Simulation summary

r2SCAN + SOC run on BaTiO3 in Amm2, #38, mobile holes (h⁺) finished: thermoelectric power (TEP) at room temperature with doping of 1e+18 per cubic centimetre = 708 μV K⁻¹, thermoelectric power (TEP) at room temperature with doping of 1e+19 per cubic centimetre = 510 μV K⁻¹, thermoelectric power (TEP) at room temperature with doping of 1e+20 per cubic centimetre = 314 μV K⁻¹, thermoelectric power (TEP) at room temperature with doping of 1e+21 per cubic centimetre = 131 μV K⁻¹
HSE06 + SOC run on GdFeO3-type BiRhO3, mobile holes (h⁺) finished: thermoelectric power (TEP) at room temperature with doping of 1e+18 per cubic centimetre = 683 μV K⁻¹, thermoelectric power (TEP) at room temperature with doping of 1e+19 per cubic centimetre = 485 μV K⁻¹, thermoelectric power (TEP) at room temperature with doping of 1e+20 per cubic centimetre = 289 μV K⁻¹, thermoelectric power (TEP) at room temperature with doping of 1e+21 per cubic centimetre = 109 μV K⁻¹